| compound | space group | case | method | remark | result |
|---|---|---|---|---|---|
| substrate-free Hf0.5Zr0.5O2 film 8 cation layers thick, cut parallel to the (201) plane of the antipolar Pbca crystal | - | indices based on a 10.0 × 5.2 × 5.1 Å unit cell, layered Hf/Zr ordering, 3 adsorbed H2O per face, 75 Å² surface cell | r2SCAN+rVV10 | not checked against measurements | energy relative to the bulk monoclinic (P21/c) phase and free H2O at 0 K 219.1 meV per cation; energy of the crystal that it was cut from relative to the bulk monoclinic (P21/c) phase 21.6 meV per cation |
| amorphous-phase In2O3 | - | one He atom, at one cell's bottleneck, in a ring of 3 In and 3 O atoms, centred 1.82 Å from the nearest atom of the undisturbed glass, closest contact He to O 2.03 Å | transition-state theory on r2SCAN+rVV10 | not checked against measurements; a learned potential made the glass; uncertain by an order of magnitude or more; a real film may be far more permeable | log10 of the permeability in mol/(m s Pa) (that cell's, dilute gas, 25 °C) -44.9; log10 of the permeability in mol/(m s Pa) (that cell's, dilute gas, 200 °C) -33.3; log10 of the permeability in mol/(m s Pa) (that cell's, dilute gas, 400 °C) -27.5 |
| rearranged form of amorphous Si3N4 with NH2 and NH | - | recoil ejection of Si(NH2) from the surface, kick along the outward normal to the group Si(NH2) as a whole, which has 3 Si-N bonds to the surface and whose Si lies 2.25 Å below the highest atom, 1.16 nm² cell at 0 K, one trajectory after a recoil of 15.18 eV, the departing fragment being the kicked atoms with any ligands that hung on them, less any that have broken away | r2SCAN molecular dynamics | a learned potential made the glass | force pulling the departing fragment back (at 6.63 fs) 8.65 eV/Å; force pulling the departing fragment back (at 14.79 fs) 9.73 eV/Å; force pulling the departing fragment back (at 24.56 fs) 7.07 eV/Å; force pulling the departing fragment back (at 43.01 fs) 0.87 eV/Å; force pulling the departing fragment back (at 70.24 fs) -0.82 eV/Å; force pulling the departing fragment back (at 97.23 fs) 2.50 eV/Å |
| the reaction NH3* → NH2* + H* on Ru(0001) precovered with 1.3 cod per nm² | - | 1.59 nm² cell, cod: 1,5-cyclooctadiene | optB88-vdW//rev-vdW-DF2 | the same calculation in rev-vdW-DF2 missed its lab check on clean surfaces' barriers; the clean surface's cell may differ in width | energy of the transition state less that on the clean surface, both relative to the gas 0.25 eV |
| amorphous In-Ga-O with In:Ga = 2:1 | - | O atom (bonded to 3 In; 3.61 Å from the defect) at an O vacancy with one H 4.4 Å away (charge +1; as H on metal; the missing O was bonded to 1 In and 2 Ga; the metals nearest to the vacant site are Ga at 2.1 Å, Ga at 2.5 Å, In at 2.7 Å, In at 3.1 Å and Ga at 3.2 Å) | HSE06 on r2SCAN geometries | such values missed their lab check; a learned potential made the glass | quadrupole coupling C_Q of ¹⁷O 4.55 MHz |
| thermal ALD of NiSi2 on Si-terminated NiSi2(111) from Ni(Me-amd)2, then Si2Cl6, then H2 | - | doses: 10 Pa for 2 s then 100 Pa for 10 s then 100 Pa for 10 s, with 5 s purges, Me-amd: N,N'-dimethylacetamidinate | a mean-field microkinetic model on optB88-vdW//rev-vdW-DF2 (worse than guessing on published processes) | this model missed its lab check; growth from the precursor alone may be false; the precursor already loosens a ligand as it lands; the model has no sink for the precursor's carbon, so any that stays limits growth; saturation is unsure, as dense layers rebuild the surface; no growth of NiSi2, with solid C favoured; that may be false, as this functional puts deposition too far uphill | net Ni growth per cycle (200 °C) 0.00 atoms/nm²; net Si growth per cycle (200 °C) 0.00 atoms/nm² |
| two H atoms trapped in an O vacancy in low-density amorphous InGaZnO4 (ρ = 4.75 g/cm³) | - | 8 sampled electron trap sites, E_F at the CBM | HISS | a learned potential made the glass; not checked against measurements | share of sites whose stable charge is 0 75 %; share of sites whose stable charge is +2 25 % |
| gaseous SOCl2 | - | name: thionyl chloride | binary-encounter-Bethe (BEB) theory on G0W0 levels//ωB97X-D3(BJ) | not checked against measurements | total electron-impact ionization cross section at 100 eV 10.8 Å²; total electron-impact ionization cross section at 200 eV 8.58 Å²; total electron-impact ionization cross section at 500 eV 5.03 Å²; total electron-impact ionization cross section at 1000 eV 3.04 Å² |
| 4H-silicon carbide | P6_3mc, No. 186 | antisite C on the Si sublattice paired with substitutional F on the C site, at the h site of Si and the k site of C, spin moment 0 μB in charge state +1 and 1 μB in charge state 0 | DFT-HSE06 | may be a broken-symmetry spin state; the carrier changes its orbital on the way; one vibration describes it poorly; such barriers missed their lab check, and real ones can be far lower | Marcus capture barrier (hole capture at charge 0) 0.60 eV |
| the reaction HfCp2Cl2(g) + SiHCl3(g) + 7 H2(g) → HfSi(s) + 5 C2H4(g) + 5 HCl(g) | - | - | rev-vdW-DF2 | this method missed its lab check, putting depositions too far uphill | electronic reaction energy 5.64 eV; reaction free energy with each gas at 1 bar (200 °C) 4.68 eV; reaction free energy with each gas at 1 bar (300 °C) 4.35 eV; reaction free energy with each gas at 1 bar (400 °C) 4.05 eV |
| clean rutile SnO2 (110) surface | - | ordered monolayer of the thiol C11H22S (R-SH → RS* + H*, R = undec-10-enyl, H* on a surface anion) | optB88-vdW on rev-vdW-DF2 geometries | not checked against measurements; sensitive to the slab's thickness; a small difference, which magnifies errors | reaction energy per added molecule (on going from 2.33 to 3.11 per nm², negative if favourable) -2.6 eV; reaction energy per added molecule (on going from 3.11 to 4.66 per nm², negative if favourable) -1.3 eV |
| aqueous oxidation of the Si-P bond of Si(OH)3-PH2 (a cluster model of phosphorus-doped silicon) by peracetic acid | - | 3 additional explicit water molecules, 1 M etchant, stepwise oxidation | LC-ωPBE-D3(BJ)/SMD//B3LYP-D4 | this method missed its lab check; B3LYP-D4 and ωB97M-V disagree, so the saddle may be misplaced | Gibbs energy barrier at 25 °C (largest rise from the reactants or any minimum reached first) 105.9 kJ/mol; log10 of the Eyring rate per bond in s⁻¹ (25 °C, 1 mol/L of etchant) -5.8 |